Calculated properties

| Compound | Space group | Method | 589 nm absorption coefficient due to k-conserving transitions [per μm] | Ideal solar conversion efficiency of a 0.5 micron thick PV cell without phonon-assisted absorption [%] |
|---|---|---|---|---|
| cubic Rb2NaAmBr6 | Fm-3m, no. 225 | r²SCAN+rVV10 shifted to the HSE06 gap | 0.00 | 5.3 |
| cubic K2NpTaO6 | Fm-3m, no. 225 | r²SCAN shifted to the HSE06 gap | 0.00 | 2.8 |
| Co4InO8 | Cm | r²SCAN+U shifted to the HSE06 gap | 0.34 | 17.2 |
| cubic K2TlPuO6 | Fm-3m, no. 225 | r²SCAN shifted to the HSE06 gap | 0.00 | 12.7 |
| cubic Li6HgI8 | Fm-3m, no. 225 | r²SCAN+rVV10 shifted to the HSE06 gap | 0.082 | 13.7 |
| cubic FrPaS3 | Pm-3m, no. 221 | r²SCAN+rVV10 shifted to the HSE06 gap | 4.4 | 21.1 |
| cubic Ca12Bi4PN3 | Im-3m, no. 229 | r²SCAN shifted to the HSE06 gap+SOC | 15 | 17.7 |
| Ba2CaRhO6 | Fm-3m | r²SCAN shifted to the HSE06 gap | 37 | 20.4 |
| Rb2LiGaBr6 | Fm-3m | r²SCAN+rVV10 shifted to the HSE06 gap | 0.00 | 4.1 |
| cubic CrPS | P213, no. 198 | r²SCAN shifted to the HSE06 gap | 0.00 | 12.5 |
| cadmium telluride | - | r²SCAN+rVV10 shifted to the HSE06 gap | 4.9 | 29.1 |
| cubic Rb2AgFeCl6 | Fm-3m, no. 225 | r²SCAN+U+rVV10 shifted to the HSE06 gap | 0.00 | 10.7 |
| vacancy-ordered double perovskite cesium titanium(IV) bromide | - | r²SCAN+rVV10 shifted to the HSE06 gap | 0.00 | 6.1 |
| cubic NbNiIn | F-43m, no. 216 | r²SCAN shifted to the HSE06 gap | 100 | 0.2 |
| γ-cuprous bromide | F-43m, no. 216 | r²SCAN shifted to the HSE06 gap | 0.00 | 18.0 |
| cubic K2NiCl6 | Fm-3m, no. 225 | r²SCAN+U+rVV10 shifted to the HSE06 gap | 0.23 | 12.8 |
| cubic Cs2CdSnBr6 | Fm-3m, no. 225 | r²SCAN+rVV10 shifted to the HSE06 gap | 0.00 | 5.4 |
| cubic Y2SnSe4 | Fd-3m, no. 227 | r²SCAN+rVV10 shifted to the HSE06 gap | 28 | 28.0 |
| Ba2ScOsO6 | Fm-3m | r²SCAN shifted to the HSE06 gap | 0.20 | 7.6 |
| cubic Cs2TlRuF6 | Fm-3m, no. 225 | r²SCAN shifted to the HSE06 gap | 0.00 | 0.4 |
| K2Pt | Fm-3m | r²SCAN shifted to the HSE06 gap | 0.00 | 15.3 |
| cubic cadmium selenide | Pm-3n, no. 223 | r²SCAN+rVV10 shifted to the HSE06 gap | 5.2 | 28.4 |
| Fr2RbRuF6 | Fm-3m | r²SCAN shifted to the HSE06 gap | 0.00 | 0.0 |
| cubic LiAu3ZrTe4 | P-43m, no. 215 | r²SCAN+rVV10 shifted to the HSE06 gap | 6.3 | 28.2 |
| cubic Cs4U3NpS12 | Im-3m, no. 229 | r²SCAN+rVV10 shifted to the HSE06 gap | 27 | 30.9 |
| cubic Zn4Te3Se | P-43m, no. 215 | r²SCAN+rVV10 shifted to the HSE06 gap | 0.65 | 19.2 |
| spinel MnIn2O4 | - | r²SCAN+U shifted to the HSE06 gap | 0.00 | 13.3 |
| cubic Ba2AuBi | Fm-3m, no. 225 | r²SCAN shifted to the HSE06 gap+SOC | 54 | 13.8 |
| cubic Rb2NaVBr6 | Fm-3m, no. 225 | r²SCAN+U+rVV10 shifted to the HSE06 gap | 0.00 | 8.2 |
| cubic RbK2Bi | Fm-3m, no. 225 | r²SCAN shifted to the HSE06 gap+SOC | 23 | 10.2 |
| cubic SrCaAgSb | F-43m, no. 216 | r²SCAN shifted to the HSE06 gap+SOC | 32 | 0.9 |
| orthorhombic copper(II) carbodiimide | Cmcm, no. 63 | r²SCAN shifted to the HSE06 gap | 0.00 | 14.0 |